Simulation summary

Task: estimate the RPBE + transition-state theory with a kT/h prefactor result for a Ga dangling bond (backed by three N) near the interface of SiO2 on the polar faces of Al0.25Ga0.75N (0.6 Å into the Al0.25Ga0.75N from interface 1, the metal face, (0001), of Al0.25Ga0.75N against SiO2, total charge 0, reaction: among the atoms of Ga-Cl + H2O, a step that breaks Al-Cl and forms Al-O) (remark: one path at one site in one model; a more direct path may be much lower; may include a change elsewhere in the stack; not checked against measurements).
Answer: decimal log of the backward reaction rate in 1/s at 125 °C -8.6 and decimal log of the backward reaction rate in 1/s at 400 °C 0.4